First-principles data

ordered AlP0.75As0.25 (010) (Cm), 9.8 Å thick | rSCAN | electron affinity: 4.7 eV